{"formula": "ordered Sr0.5Ca0.5TiO3(1 0 0) surface", "sg": "I-42m", "case": "thickness t = 8.1 Å", "xc": "BEEF-vdW", "EA [eV]": 4.0}
{"formula": "NbCoGe(1 1 0) surface", "sg": "F-43m", "case": "thickness t = 14.0 Å", "xc": "r2SCAN+rVV10", "EA [eV]": 4.3}
{"formula": "Ba2TiSe4(1 0 0) surface", "sg": "I4/mmm", "case": "thickness t = 9.8 Å", "xc": "optB88-vdW", "EA [eV]": 4.2}
{"formula": "Cu2SiS3", "sg": "Cmc21", "case": "(100) surface, 16.2 Å film", "xc": "PBEsol", "EA [eV]": 3.7}
{"formula": "InBP2", "sg": "P3m1", "case": "(11-20) surface, 3.6 Å film", "xc": "r2SCAN+SOC", "EA [eV]": 4.2}
{"formula": "AgAt", "sg": "F-43m", "case": "(110) surface, 14.1 Å film", "xc": "HLE17", "remark": "doubtful: the cells may differ in a second way, such as a distortion that only some of them made, so their differences needn't come from the stated change", "EA [eV]": 5.5}
{"formula": "Rb2Se5", "sg": "C2/m", "case": "(010) surface, 8.5 Å film", "xc": "PBEsol", "EA [eV]": 3.3}
{"formula": "RbTlS(11-20) surface", "sg": "P3m1", "case": "thickness t = 8.6 Å", "xc": "BLYP+D3", "EA [eV]": 1.2}
{"formula": "Ba2AgCu", "sg": "P21/m", "case": "(010) surface, 4.6 Å film", "xc": "HSE06", "remark": "doubtful", "EA [eV]": 2.2}
{"formula": "PbTe(11-20) surface", "sg": "P63/mmc", "case": "thickness t = 13.5 Å", "experiment": "PbTe (phase not stated): electron affinity 4.6 eV (77 K)", "xc": "SCAN+rVV10", "EA [eV]": 4.0}
{"formula": "KPtO6I(11-20) surface", "sg": "P312", "case": "thickness t = 7.8 Å", "xc": "r2SCAN", "EA [eV]": 5.4}
{"formula": "Tl3OAt(10-10) surface", "sg": "P63/mmc", "case": "thickness t = 12.4 Å", "xc": "r2SCAN", "EA [eV]": 3.3}
{"formula": "InGaNSb", "sg": "Pmn21", "case": "(100) surface, 5.7 Å film", "xc": "HSE06", "EA [eV]": 4.1}
{"formula": "Na2CdSiSe4(1 0 0) surface", "sg": "I-4", "case": "thickness t = 10.0 Å", "xc": "HSEsol", "EA [eV]": 3.2}
{"formula": "Pb3CdSnS5", "sg": "R3m", "case": "(11-20) surface, 4.1 Å film", "xc": "r2SCAN", "EA [eV]": 3.0}
{"formula": "ZnBi2F12", "sg": "P-1", "case": "2D form, number of layers: 2", "xc": "r2SCAN+D3(BJ)+SOC", "EA [eV]": 7.9}
{"formula": "ordered Cd0.8Hg0.2S0.8Se0.2(0 1 0) surface", "sg": "Imm2", "case": "thickness t = 8.3 Å", "xc": "PBEsol+D3(BJ)", "EA [eV]": 4.2}
{"formula": "AcSCl(1 1 0) surface", "sg": "F-43m", "case": "thickness t = 17.2 Å", "xc": "r2SCAN", "EA [eV]": 1.6}
{"formula": "ZrSn2S6", "sg": "P-31m", "case": "2D form, number of layers: 3", "xc": "HSE06+D3", "EA [eV]": 5.7}
{"formula": "TlOCl", "case": "point defect I_{Cl} in a sheet, 1/8 substitution", "xc": "HSEsol", "remark": "doubtful", "EA [eV]": 5.9}
{"formula": "ordered CaSe0.8Te0.2(0 0 1) surface", "sg": "I4/m", "case": "thickness t = 9.0 Å", "xc": "PBEsol", "EA [eV]": 2.8}
{"formula": "Cu2TeBr6", "sg": "R-3", "case": "2D form, number of layers: 2", "xc": "HSE06+D3", "EA [eV]": 4.2}
{"formula": "Pb6Se5Te(10-10) surface", "sg": "P-3m1", "case": "thickness t = 3.8 Å", "xc": "r2SCAN", "EA [eV]": 3.6}
{"formula": "SiAs2", "case": "point defect Vac_{Si}^× (site 1 of 2) in a sheet, supercell size: 48 atoms", "xc": "HISS", "EA [eV]": 4.7}
{"formula": "WTe2", "case": "point defect Se_{Te} in a sheet, 12.5% Se-doped", "xc": "rMGGAC", "remark": "doubtful", "EA [eV]": 3.7}
{"formula": "Ag2PbBr4(0 1 0) surface", "sg": "C2/m", "case": "thickness t = 11.2 Å", "xc": "vdW-DF2", "EA [eV]": 4.3}
{"formula": "In2PBi", "sg": "I-42d", "case": "(110) surface, 8.9 Å film", "xc": "TASK", "EA [eV]": 3.4}
{"formula": "tetragonal BaWO4(0 0 1) surface", "case": "thickness t = 6.3 Å", "xc": "HSE06@PBE", "EA [eV]": 1.5}
{"formula": "K2PdS2(1 0 0) surface", "sg": "Immm", "case": "thickness t = 7.2 Å", "xc": "LDA", "EA [eV]": 2.8}
{"formula": "HfPt2S3Se3", "sg": "Cm", "case": "2D form, number of layers: 3", "xc": "HSE03", "remark": "doubtful", "EA [eV]": 5.1}
{"formula": "trirutile-type NiTa2O6(1 0 0) surface", "case": "thickness t = 7.1 Å", "xc": "r2SCAN", "EA [eV]": 5.6}
{"formula": "SnZnTe2", "sg": "P63mc", "case": "sheet, 2 layers", "xc": "HISS", "remark": "doubtful", "EA [eV]": 5.8}